Calculations on silver at the iridium position in SrIr2Ge2 [I4/mmm] (1 in 10) with HSE06 yield a density of states N(E) averaged over approximately E_F ± 0.4 eV of 0.296 states/eV per atom.
Calculations on a neutral Mo-on-Cr antisite in Mo7Cr [R-3m] (32-atom cell) with LDA yield a density of states N(E) averaged over approximately E_F ± 0.4 eV of 0.745 states/eV per atom.